Simulation summary

When wurtzite Al0.67Sc0.33N with La on 16.7% of the cation sites ((0001) film at +2% biaxial strain, one quasi-random Al24Sc16La8N48 cell) is calculated with PBEsol (remark: not checked against measurements), the open-circuit LA velocity along c, v_L^D is 6.98 km/s.

When gallium-doped wurtzite Al₀.₈₃Sc₀.₁₇N (33.3% of cation sites) (stress-free, one quasi-random Al24Ga16Sc8N48 cell) is calculated with HSE06, the open-circuit LA velocity along c, v_L^D is 8.79 km/s.